With r²SCAN+rVV10 on rescaled r²SCAN geometries, we obtain for B_i in AlTa2C (P63/mmc) (B takes a site of C and pushes that atom out, under 1 bar each of B2H6 and H2, if no compound forms) (remark: not checked against measurements; the lowest interstitial has a host atom off its site, which may take a high barrier to reach; in the undisturbed crystal it would dissolve less, bind to vacancies more strongly and perhaps move faster; beyond the dilute limit, so only a formal value) a log10 of the equilibrium concentration of dissolved B in atoms per host atom at 400 °C of -0.9 and a log10 of the equilibrium concentration of dissolved B in atoms per host atom at 800 °C of 1.5.

With RPBE on rescaled r²SCAN geometries, we obtain for the B–vacancy complex in Ta (P42/mnm) (the lowest of the inequivalent Ta sites, vacancies in equilibrium, under 1 bar each of B2H6 and H2, if no compound forms) (remark: not checked against measurements; beyond the dilute limit, so only a formal value) a log10 of the equilibrium concentration of dissolved B in atoms per host atom at 400 °C of -1.1 and a log10 of the equilibrium concentration of dissolved B in atoms per host atom at 800 °C of 1.6.

With PBEsol on rescaled r²SCAN geometries, we obtain for B_i in Ti2CN (I41/amd) (under 1 bar each of B2H6 and H2, if no compound forms) (remark: not checked against measurements) a log10 of the equilibrium concentration of dissolved B in atoms per host atom at 100 °C of -37.8, a log10 of the equilibrium concentration of dissolved B in atoms per host atom at 400 °C of -18.7 and a log10 of the equilibrium concentration of dissolved B in atoms per host atom at 800 °C of -9.7.

With PBEsol on rescaled r²SCAN geometries, we obtain for the B–vacancy complex in Nb (Im-3m) (vacancies in equilibrium, under 1 bar each of B2H6 and H2, if no compound forms) (remark: not checked against measurements) a log10 of the equilibrium concentration of dissolved B in atoms per host atom at 100 °C of -9.2.

Calculations on B_i in Al3Ru2 (I4/mmm) (under 1 bar each of B2H6 and H2, if no compound forms) with DFT-r2SCAN (remark: not checked against measurements) yield a log10 of the equilibrium concentration of dissolved B in atoms per host atom at 100 °C of -8.2 and a log10 of the equilibrium concentration of dissolved B in atoms per host atom at 400 °C of -2.5.